DFT results

Calculations on the reaction O-[C3H9Si]* + Hf(MeCp)2Me2 → O-Hf(MeCp)2Me* + [C3H9Si]Me (Hf(MeCp)2Me2 = dimethylbis(methylcyclopentadienyl)hafnium) at a full inhibitor layer of (dimethylamino)trimethylsilane (bound by SiMe3(NMe2) + H* → SiC3H9* + C2H7N; 2.8 per nm²) on OH-terminated amorphous SiO2 (4.1 OH nm⁻²) (1.45 nm² cell, gas at 10 Pa) with transition-state theory on rev-vdW-DF2//r²SCAN+rVV10 (remark: not checked against measurements; a higher saddle may lie on the way; one patch of a glass that a learned potential made; the slab has a lower form; with estimated vibrations) yield a log10 of net reaction events per site per second at 150 °C, disregarding competing reactions of -33.8, a log10 of net reaction events per site per second at 250 °C, disregarding competing reactions of -27.8 and a log10 of net reaction events per site per second at 350 °C, disregarding competing reactions of -23.7.